Simulation summary

tetragonal Sr2PdAg3Zn4 (space group P-4m2) was studied in DFT (r2SCAN), where its per-atom electron population of the occupied Pd(4d) states equals 9.7, its centre of gravity of the occupied Pd 4d states with respect to the Fermi energy equals -2.84 eV, its per-atom electron population of the occupied Ag(4d) states equals 9.9, its centre of gravity of the occupied Ag 4d states with respect to the Fermi energy equals -5.27 eV, its per-atom electron population of the occupied Zn(3d) states equals 10 and its centre of gravity of the occupied Zn 3d states with respect to the Fermi energy equals -7.48 eV.
Ag2CdIn2 (space group C2/m) was studied in DFT (r2SCAN), where its per-atom electron population of the occupied In(5p) states equals 2.4 and its centre of gravity of the occupied In 5p states with respect to the Fermi energy equals -3.28 eV.
Within r²SCAN+rVV10, triclinic C12H8ClN3OS (space group P-1) is found to have a per-atom electron population of the occupied C(2p) states of 2.6, an occupied C 2p band centre relative to the VBM of -5.47 eV, a per-atom electron population of the occupied H(1s) states of 0.6, an occupied H 1s band centre relative to the VBM of -6.81 eV, a per-atom electron population of the occupied O(2p) states of 4.1 and an occupied O 2p band centre relative to the VBM of -5.96 eV.
tetragonal InNb4O5F (space group P4/mmm) was studied in DFT (r2SCAN), where its per-atom electron population of the occupied In(5s) states equals 1.8, its centre of gravity of the occupied In 5s states with respect to the Fermi energy equals -3.27 eV, its per-atom electron population of the occupied In(5p) states equals 0.5, its centre of gravity of the occupied In 5p states with respect to the Fermi energy equals -6.15 eV, its per-atom electron population of the occupied Nb(4d) states equals 3.4 and its centre of gravity of the occupied Nb 4d states with respect to the Fermi energy equals -3.47 eV.
C32H30N2O8 (space group P1) was studied in r²SCAN+rVV10, where its per-atom electron population of the occupied N(2p) states equals 2.7 and its occupied N 2p band centre relative to the VBM equals -7.07 eV.
Within DFT (r2SCAN), tetragonal Co4Cu (space group I4/m) is found to have a per-atom electron population of the occupied Co(3d) states of 7.8, a centre of gravity of the occupied Co 3d states with respect to the Fermi energy of -2.90 eV, a per-atom electron population of the occupied Cu(3d) states of 9.7 and a centre of gravity of the occupied Cu 3d states with respect to the Fermi energy of -3.53 eV.
Within DFT (r2SCAN), HgSnGeO5 (space group C2/c) is found to have a per-atom electron population of the occupied Hg(5d) states of 9.9, an occupied Hg 5d band centre relative to the VBM of -4.55 eV, a per-atom electron population of the occupied Sn(5s) states of 0.6, an occupied Sn 5s band centre relative to the VBM of -6.72 eV, a per-atom electron population of the occupied Sn(5p) states of 0.9 and an occupied Sn 5p band centre relative to the VBM of -4.06 eV.
orthorhombic TlFe2S2 (space group Cmcm) was studied in DFT (r2SCAN), where its per-atom electron population of the occupied Tl(6s) states equals 1.9, its occupied Tl 6s band centre relative to the VBM equals -5.92 eV, its per-atom electron population of the occupied Tl(6p) states equals 1.0, its per-atom electron population of the occupied Fe(3d) states equals 6.6, its occupied Fe 3d band centre relative to the VBM equals -3.09 eV and its per-atom electron population of the occupied S(3p) states equals 4.8.
Within r²SCAN+U, monoclinic Mn6OF11 (space group Cm) is found to have a per-atom electron population of the occupied Mn(3d) states of 5.1, an occupied Mn 3d band centre relative to the VBM of -2.76 eV, a per-atom electron population of the occupied O(2p) states of 5.1, an occupied O 2p band centre relative to the VBM of -3.18 eV, a per-atom electron population of the occupied F(2p) states of 5.7 and an occupied F 2p band centre relative to the VBM of -5.35 eV.
Within DFT (r2SCAN), rhombohedral Fe6CoPd (space group R-3m) is found to have a per-atom electron population of the occupied Fe(3d) states of 6.7, a centre of gravity of the occupied Fe 3d states with respect to the Fermi energy of -2.71 eV, a per-atom electron population of the occupied Co(3d) states of 7.8, a centre of gravity of the occupied Co 3d states with respect to the Fermi energy of -2.71 eV, a per-atom electron population of the occupied Pd(4d) states of 9.2 and a centre of gravity of the occupied Pd 4d states with respect to the Fermi energy of -4.30 eV.
Within r²SCAN+rVV10, CrPSe3 (space group P21/m) is found to have a per-atom electron population of the occupied Cr(3d) states of 4.8, an occupied Cr 3d band centre relative to the VBM of -2.65 eV, a per-atom electron population of the occupied P(3p) states of 3.0, a per-atom electron population of the occupied Se(4p) states of 4.4 and an occupied Se 4p band centre relative to the VBM of -3.56 eV.
Within DFT (r2SCAN), triclinic Hf2ON2 (space group P1) is found to have a per-atom electron population of the occupied Hf(5d) states of 1.9, an occupied Hf 5d band centre relative to the VBM of -3.49 eV, a per-atom electron population of the occupied O(2p) states of 5.0, an occupied O 2p band centre relative to the VBM of -4.24 eV, a per-atom electron population of the occupied N(2p) states of 4.2 and an occupied N 2p band centre relative to the VBM of -2.35 eV.